First-principles data

Q: What does PBEsol give for the (0001) surface of Fe2Al (P-3m1) (12.7 Å film) (remark: doubtful)?
A: The magnetocrystalline anisotropy per area of the film (positive for an easy axis) is -0.769 mJ/m².